cubic diamond (C), interstitial carbon neighboring a substitutional silicon dopant, charge +1, spin 1/2, about Cs symmetry, nucleus: C with 4 C at 1.51 to 1.55 Å, 2.3 Å from the atom with the most spin, mean of 2 alike; r²SCAN on HSE06 geometries (remark: in a test radical the isotropic part was over 25% off the all-electron value); ¹³C Fermi contact term a: 34.3 MHz; b(¹³C) (where A∥ = a + 2b): 4.66 MHz
4H-SiC (#186), silicon on the carbon site neighboring magnesium replacing silicon, 4H polytype, charge -1, spin 1/2, on the quasi-cubic site of C and the quasi-cubic site of Si, about C3v symmetry, nucleus: C with 4 Si at 1.88 to 1.89 Å, 4.26 Å from the atom with the most spin, mean of 3 alike; DD-PBE0 on HSE06 geometries; ¹³C Fermi contact term a: 3.62 MHz; b(¹³C) (where A∥ = a + 2b): -0.16 MHz; spin-up minus spin-down electron count in the atom's Voronoi cell: 0.002 electrons